Within DD-PBE0 on r2SCAN geometries, Y dissolved interstitially in a-SiCN:H with 39% H (mean over cells' lowest sites) (remark: not checked against measurements; the glass is a bond-switching model) is found to have a (+3/+1) charge transition level above the VBM of 1.36 eV and a (+1/0) charge transition level above the VBM of 4.10 eV.
A Cr interstitial (Cr_i) in corundum-type gallium oxide was studied in G0W0@r2SCAN + r2SCAN relaxation energies (remark: a lower state may be missing; less sure for a partly filled d or f shell; a charge may not be stable; an unsure finite-size correction; the carriers may be the host's own; the host's gap may be too narrow; not converged with the cell's size; not checked against measurements), where its (+6/+5) charge transition level above the VBM equals 0.29 eV.
Pb replacing Hf (Pb_Hf) in m-hafnium oxide (net spin 1 μB at charge -1 and 0 μB at charge -2) was studied in HSE06 (remark: one charge is never the lowest (negative U)), where its (-1/-2) charge transition level above the VBM equals 3.08 eV and its (-1/-2) charge transition level below the CBM equals 2.64 eV.
interstitial O in amorphous InGaZnO4 of low density (4.75 g/cm³) (at a site where it rests at charge 0 as a peroxide ion, with O bonded to Ga at 1.86 Å, and O bonded to Zn at 1.97 Å, In at 2.14 Å) was studied in r2SCAN (remark: a learned potential made the glass; not checked against measurements, and a related check on crystals missed; one site in one model), where its (0/-2) charge transition level above the VBM equals 0.62 eV.